First-principles data

With HSE, we obtain for PtRh<sub>2</sub>O<sub>5</sub> (C2/c) a volume per atom of 10.8 Å^3/atom.
Calculations on W<sub>3</sub>O<sub>8</sub> (Cmmm) with r2SCAN+U yield a ΔE<sub>f</sub> of -2.01 eV atom⁻¹. Measurements on W3O8 (phase not stated) find a formation enthalpy of -2232.2 kJ/mol (298 K).
With r²SCAN, we obtain for ordered SnTe<sub>0.25</sub>Se<sub>1.75</sub> (R3m) a calculated bandgap of 0.28 eV.
With r2SCAN+U, we obtain for Pb<sub>2</sub>MnTiO<sub>6</sub> (I4mm) a ΔE<sub>f</sub> of -2.06 eV atom⁻¹.
With r²SCAN, we obtain for FeNi<sub>2</sub>Pd (P4/mmm) a volume per atom of 12.1 Å^3/atom.
Calculations on Co2Ga2GeO8 (C2/m) (no spin) with r2SCAN+U yield a volume per atom of 9.8 Å^3/atom.
Calculations on ordered Ge<sub>0.5</sub>Si<sub>0.5</sub>As (P6<sub>3</sub>mc) with r2SCAN+rVV10 yield a mass per unit volume of 4.40 g/cm3 and a crystal binding energy relative to isolated atoms of 3.81 eV atom⁻¹.
Calculations on Tl<sub>2</sub>SiTe<sub>3</sub> (Pnma) (temperature: 300) with r2SCAN+rVV10 yield a c-axis lattice thermal conductivity at 300 K from the Boltzmann transport equation with r2SCAN of 0.20 W m⁻¹ K⁻¹.
Calculations on Cu5O2(PO4)2 (P-1) with r2SCAN+U yield a shear modulus of 44 GPa and a Young modulus of 111 GPa.
Calculations on Rb<sub>2</sub>Hg<sub>2</sub>ZnSnSb<sub>4</sub> (P2<sub>1</sub>2<sub>1</sub>2) with HSE yield a ΔE<sub>f</sub> of -0.24 eV atom⁻¹.
With DD-r2SCANH with spin-orbit coupling, we obtain for rhombohedral sodium niobate (R3c) a DD-r2SCANH minimum direct gap minus fundamental gap of 0.00 eV.
With linear response in r2SCAN, we obtain for Zr<sub>2</sub>Nb<sub>4</sub>Pb (I4/mmm) a dimensionless e-ph coupling constant of 0.89.
With r²SCAN, we obtain for TaO(PO4) (Cc) a mass per unit volume of 5.45 g/cm3, an energy relative to competing phases of 20 meV atom⁻¹ and a crystal binding energy relative to isolated atoms of 6.44 eV atom⁻¹.
Calculations on MgNi<sub>3</sub>B<sub>2</sub> (P6<sub>2</sub>22) with GGA-PBEsol yield a lowest principal resistivity ρ<sub>min</sub> at 300 K (phonon scattering only) of 25.42 μΩ cm, a ρ<sub>max</sub>/ρ<sub>min</sub> over crystal directions of 1.89, an electron-phonon resistivity at 77 K in the Ziman approximation of 3.64 μΩ cm, a relative temperature coefficient of the electron-phonon resistivity, d(ln ρ)/dT, at 300 K of 0.435 % per K, a τ<sub>Drude</sub>(300 K) of 44.8 fs and a PBEsol plasma energy of 1.72 eV.
Calculations on NOF<sub>3</sub> (trifluoramine oxide) (R3m) with HSE yield a calculated bandgap of 7.30 eV.
With DD-r2SCANH, we obtain for Li<sub>4</sub>VO<sub>4</sub>F (Cc) a calculated bandgap of 7.96 eV.
With r2SCAN with the gap of HSE06, with independent particles, we obtain for TlBa2BiTi4O12 (Amm2) a max. principal RI (λ = 532 nm) of 2.36.
Calculations on SrMn(CO<sub>3</sub>)<sub>2</sub> (R32) with r2SCAN+U (remark: without LO-TO splitting) yield a highest phonon wavenumber at q = 0 (without LO–TO splitting) of 1438 cm^-1.
With r2SCAN+rVV10, we obtain for the (100) surface plane of Si<sub>3</sub>B<sub>4</sub>O<sub>12</sub> (C2) a surface energy per unit area of 0.57 J/m².
With r²SCAN, we obtain for Sc<sub>2</sub>Al<sub>4</sub>C<sub>5</sub> (R-3m) (remark: the magnetic order is undecided) a maximum local magnetic moment of 0.20 Bohr magnetons, a magnetic polarization J of 0.04 T, a magnitude of the spin polarisation P at the Fermi energy of 0.00 % and an energy gain of the FM state over the most stable alternative spin configuration of 2 meV per magnetic atom.
Calculations on Fe2RuTe3Se3 (Pmn21) with r2SCAN+rVV10 yield a ΔE<sub>f</sub> of -0.27 eV atom⁻¹.
Calculations on MgBe<sub>3</sub>Te<sub>4</sub> (I-42m) with r²SCAN yield a mass per unit volume of 4.63 g/cm3, an energy relative to competing phases of 49 meV atom⁻¹ and a crystal binding energy relative to isolated atoms of 3.34 eV atom⁻¹.
Calculations on the (103) surface plane of MnAg<sub>3</sub> (P4/mmm) with r²SCAN yield a surface energy per unit area of 1.13 J/m².
With r2SCAN+rVV10, we obtain for LiInTe<sub>2</sub> (lithium indium telluride) (P-4m2) (remark: without LO-TO splitting) a highest phonon wavenumber at q = 0 (without LO–TO splitting) of 333 cm^-1.